Calculated properties

compound  symmetry  system  functional  remark  result
Pd2LiBi  Fm-3m  (110) surface, 6.8 Å film  PBE  doubtful: it includes the strain energy of another functional's geometry  surface energy γ 0.71 J m⁻²
EuO  Fm-3m  neutral Eu vacancy, 32-atom cell, O-rich  PBEsol  -  formation enthalpy -3.71 eV
TaNbO₅  No. 26  chlorine atom occupying an oxygen lattice site (next to 1 Nb and 2 Ta), sublattice concentration 1/20  PBEsol  -  theoretical max. energy gap near E_F 1.931 eV; theoretical E_gap (HOMO-LUMO) 0.000 eV
IrPt  Pmmn  (010) surface, 9.6 Å film  PBEsol  -  surface energy γ 2.84 J m⁻²
ordered AlAs₀.₇₅Sb₀.₂₅  No. 38  -  B3LYP  -  theoretical E_g 2.04 eV
cubic diamond (C)  -  (111)-oriented surface, 12.4 Å thick hydrogen-passivated film  r2SCAN  -  z_max − z_min of the non-H nuclei in the slab 10.75 Å; smallest separation between two non-hydrogen atoms 1.533 Å
ordered PbS₀.₇₅Se₀.₂₅  No. 166  -  PBE  -  theoretical E_g (direct) 0.473 eV
hcp Tc(101̄0)  No. 194  11.8 Å slab  PBEsol  -  mean NN distance 2.651 Å; separation of the film's two opposite outermost atomic planes 9.997 Å; shortest interatomic distance d_min 2.615 Å
ordered Cd₀.₅Zn₀.₅Ga₂O₄  No. 12  -  MACE-MPA-0 (machine-learned potential)  -  V/N 11.3 A^3/atom
ordered CdTe₀.₅S₀.₅  No. 115  -  PBEsol0  -  theoretical E_g 1.70 eV
AuCu₂Al(110)  No. 47  8.8 Å slab  revPBE  -  density of states within about 0.2 eV of the Fermi energy 0.345 states/eV per atom
Ti₃SeS₂(010)  No. 8  4.9 Å slab  r2SCAN  doubtful: it includes the strain energy of another functional's geometry  surface energy γ 1.42 J m⁻²
SiP₂  No. 55  2D sheet, 3L  PET-OMat-S+D3(BJ) (machine-learned potential)  -  energy of cleavage 0.41 J m⁻²
WMoS2Se2  P-6m2  Cr substituting for Mo, 1 in 4  PBE+D3(BJ)  doubtful  substitution energy E_sub 0.91 eV
InHF2  P4/mmm  O substituting for F, 6.25% O  PBE  -  a-axis lattice constant 4.274 Å; length of lattice vector c 3.713 Å; average distance from the dopant site to its 2 nearest neighbors 2.148 Å; volumetric strain based on volume per atom 0.418 %
MoGeSi  I4mm  -  PBE  -  density of states within about 0.2 eV of the Fermi energy 0.136 states/eV per atom; Hill shear modulus 149.9 GPa; Young's modulus (Voigt–Reuss–Hill average) 352.4 GPa; elastic stiffness coefficient c11 339.3 GPa; elastic stiffness coefficient c12 111.5 GPa; elastic stiffness coefficient c13 85.47 GPa